First-principles data

| Formula | Case | Theory | Remark | Result |
|---|---|---|---|---|
| B-O bond cleavage in the borosilicate glass cluster model BF$_{2}$-OSi(OH)$_{3}$ by two HF molecules in aqueous solution | extra explicit H2O: 3, etchant: 1 mol/L, preassociated, mechanism: associative | PBE0-D3(BJ)/SMD//B3LYP-D4 | this method missed its lab check; no saddle was found, so a constrained structure stands in for it | Gibbs free energy of TS3 (B-O bond cleavage) relative to the separated reactants at 25 °C 43.6 kJ mol⁻¹ |
| aqueous HO$_{2}$⁻ etch step that breaks the Si-N bond of the SiCN model cluster Si(CH$_{3}$)(NH$_{2}$)$_{2}$-NHSiH$_{3}$ but not the etchant's O-O bond | 3 added explicit waters, c(etchant) = 1 mol/L, along the associative path | r²SCAN-D4/SMD//B3LYP-D4 | this method missed its lab check; in ωB97M-V/SMD it lies below a neighboring minimum, so is no barrier from that side | Gibbs free energy of TS3 (Si-N bond cleavage) relative to the separated reactants at 25 °C 59.8 kJ mol⁻¹ |